Computed values

RbKCdTe2 (I-4m2)
functional: HSE
volume per atom: 40.0 A^3/atom